At the LDA level, a 2D slab of MoNbS3Se (#8) (2 ML) shows a net magnetic moment of 0.00 μB/atom.
At the HSE12s level, the (110) surface of RhPdNiAl (F-43m) (6.3 Å film) shows a net magnetic moment of 0.46 μB/atom.
At the HSE06 level, the AuRbS2 (100) surface (#63) (5.7 Å thick film) shows an ionization energy of 4.62 eV.
According to HSE06, the point defect Pb_Ge (site 3 of 4) in GeSiC (#1) (1 in every 8 substituted) has a substitution energy of 1.55 eV.